bare Cu(111), reaction Ru(tmm)(CO)3 → Ru(tmm)(CO)2* + CO* (Ru(tmm)(CO)3 = tricarbonyl(trimethylenemethane)ruthenium) at a full inhibitor layer of aniline (bound by aniline → C6H6N* + ½ H2; 5.4 per nm²), 1.48 nm² cell by r2SCAN+rVV10 (remark: a surface atom is drawn up, over an unknown barrier; an unconfirmed saddle) -> Bader charge of the reacting Cu atom at the transition state 0.61 e, Bader charge of the reacting Ru atom at the transition state 0.75 e, Bader charge of the reacting C atom at the transition state 1.02 e